Calculated properties

Formula	Symmetry	Theory	Remark	Result
VMgLiF7	No. 5	PBE+U	the magnetic order is undecided	net magnetic moment 0.10 μB per atom
NbPS	No. 71	r2SCAN	-	net magnetic moment 0.00 μB per atom
LuNi4GeB	F-43m	r2SCAN	-	formation energy 0.03 eV per atom
GeSi2O6	Fdd2	r2SCAN	-	volume 15.1 Å³ per atom